substitutional Cl at the O site in orthorhombic Hf0.5Zr0.5O2 between TiN(111) electrodes with an excess of 5.6 O per nm², 1.5 Å from the outermost atomic plane of the electrode at interface 1, coordinated by 2 Hf and 3 Ti, 6.3×10¹³ cm⁻² by r2SCAN (remark: one site in one model; the oxide holds a little charge at the Fermi level; only its sign was checked against measurements) → electron Schottky barrier shift (positive if the effective work function rises) -0.05 eV
elementary step RhCl(PF3)2* → Rh(PF3)2* + Cl* on Cl-covered Rh(111) with 6.4 preadsorbed Cl atoms per nm², slab cell with a surface area of 1.57 nm² by harmonic transition-state theory on r²SCAN+rVV10//rev-vdW-DF2 (remark: the same calculation in rev-vdW-DF2 missed its lab check on clean surfaces' barriers; the slab's lower magnetic state isn't used; may be too fast, as any rise to the separated fragments isn't counted) → 200 °C forward rate constant, log10(k/s⁻¹) 8.0, 300 °C forward rate constant, log10(k/s⁻¹) 8.8, 400 °C forward rate constant, log10(k/s⁻¹) 9.5